hexagonal tungsten dinitride (P6$_3$/mmc), -1.2% uniaxial strain along [0001] by MS2 -> theoretical smallest direct gap 1.673 eV
SnBr2 (Pnma), -3.6% biaxial strain in the (001) plane, other dimensions held by vdW-DF-C09 (remark: doubtful) -> electron effective mass 0.84 electron masses
cubic Ba$_2$YPaO$_6$ (Fm$\bar{3}$m) by MACE-MPA-0 (machine-learned potential) (remark: without LO-TO splitting) -> highest zone-center phonon 737 cm⁻¹
monoclinic BaSn$_3$O$_4$ (Cm) by r²SCAN+rVV10 -> hole mass (harmonic mean over directions) 1.353 m_e
Si4Ge3C (P-43m) by AM05 -> theoretical band gap 0.00 eV
tetragonal La$_2$BiAlO$_6$ (P4/mmm) by MACE-MPA-0 (machine-learned potential) -> volume 14.2 Å³ per atom
chalcopyrite CdSiAs2 (I-42d), +1.5% biaxial strain in the (001) plane by PBE+D3(BJ) (remark: without LO-TO splitting) -> highest zone-center phonon 384 cm⁻¹
tetragonal CoRuSi$_2$ (P4mm), at 3 GPa by DFT-PBEsol -> density of states within about 0.2 eV of the Fermi level 0.603 states/eV per atom, mean Fermi velocity 2.751 10⁵ m/s
Ti$_3$SnS$_8$, freestanding sheet, on the lattice of Zr3SnS8 by HSEsol -> ionization energy 7.15 eV
trigonal CdZnS$_2$ (P3m1) by PET-OMAD-S+D3(BJ) (machine-learned potential) -> lowest optical phonon at the zone centre (negative if imaginary) 49.23 cm⁻¹
trigonal GaInN$_2$ (P3m1) by MACE-MPA-0 (machine-learned potential) (remark: without LO-TO splitting) -> highest zone-center phonon 634 cm⁻¹
rhombohedral La$_2$FeScO$_6$ (R$\bar{3}$), +3% uniaxial strain along [0001], other dimensions held by PET-OMat-S (machine-learned potential) -> energy relative to the unstrained cell 6.239 meV/atom, uniaxial stress, positive in tension 3.951 GPa